Computed values

Q: What does r2SCAN give for PbLu2S4 (lead lutetium sulfide) (space group Pnma)?
A: The bulk elastic modulus is 65 GPa.

Q: What does r²SCAN+rVV10 give for HgBi2 (space group P-3m1)?
A: The shear elastic modulus is 12.3 GPa, the elastic modulus (E) is 32.0 GPa, the Poisson's ratio (μ) is 0.30, the density is 10.7 g/cm3, the bulk modulus B is 26.3 GPa and the A_U is 4.3.

Task: estimate the r²SCAN+rVV10 shifted to the HSE06 gap result for C9H9N3O6RbS2V (space group P-1).
Answer: real part of the refractive index at 589 nm with the electric field 29° off the a axis 1.68, index of refraction at 589 nm along a principal axis tilted 53° from b 2.09 and RI at 589 nm (21° from the c axis) 2.61

Task: estimate the r2SCAN result for NbRuB (space group Pmma).
Answer: CIE L* 80, a* coordinate in CIELAB color space 1, CIELAB yellow-blue coordinate b* 0.00 and chroma C* 1

Task: estimate the r²SCAN shifted to the HSE06 gap result for CaCrIrO6 (calcium chromium iridium oxide) (space group P-31c).
Answer: calculated excess of the optical onset over the energy gap 0.00 eV, E_onset (direct absorption, α = 10/μm) 1.32 eV, α_dir(589 nm) 37 per μm and ideal PCE at 0.5 μm absorber thickness (direct transitions only) 33.4 %

Q: What does r2SCAN give for Th9PaO20 (thorium protactinium oxide) (space group P-1)?
A: The average volume per atom is 14.6 A^3/atom.

Task: estimate the r2SCAN result for La8CuSi2 (space group C2/m).
Answer: ε′(633 nm) -6.2 and optical dielectric constant (imaginary part, 633 nm) 21

Task: estimate the r2SCAN result for RuIrPdPt (space group P4mm).
Answer: Ru 4d projected DOS at the Fermi level (states/eV per Ru atom) 1.05, Ir 5d projected DOS at the Fermi level (states/eV per Ir atom) 0.82, Pd 4d projected DOS at the Fermi level (states/eV per Pd atom) 0.83 and Pt 5d projected DOS at the Fermi level (states/eV per Pt atom) 0.57